First-principles data

4H-silicon carbide (P6_3mc), Cr at the C position, 4H, C(k) site, q = +1, 3 unpaired electrons, off-center Cr resembling an interstitial-vacancy pair | PBEsol (partly with r2SCAN force constants) + T-matrix (remark: not checked against measurements; the defect's scattering is probably a little low; a weak resonance can come from the cell's size; leaves out scattering by the defect's spin or reorientation; from a small supercell, whose images affect the defect strongly) | frequency of resonant phonon scattering: 3.6 THz